* monoclinic HfO2 [P21/c], interstitial N, net spin 1 μB at charge 0 and 0 μB at charge -1: HSE06 + one-dimensional multiphonon theory (remark: the host also self-traps holes; other routes probably dominate; near or past the s-wave limit, so it only shows fast capture; depends on where the coupling is taken; such values missed their lab check badly, and real capture can be far faster) direct multiphonon capture cross-section at 300 K (hole capture at charge -1) 4.3e-16 cm², direct multiphonon capture cross-section at 150 K (hole capture at charge -1) 3.2e-16 cm², direct multiphonon capture cross-section at 450 K (hole capture at charge -1) 8e-16 cm², direct multiphonon capture coefficient at 300 K (hole capture at charge -1) 2.9e-09 cm³/s, activation energy of the capture cross-section near 300 K (hole capture at charge -1) 0.03 eV